First-principles data

- AlSbSeTe2 (R3m, rhombohedral): DFT (LDA) shear modulus (Hill average) 17.99 GPa, Young's modulus (Hill average) 46.74 GPa, elastic constant C11 81.45 GPa, elastic constant C12 36.27 GPa, elastic constant C13 21.65 GPa, elastic constant C33 46.44 GPa
- OsRuAs4 (P2/m, monoclinic): GW (G0W0 from PBE) theoretical band gap 0.9 eV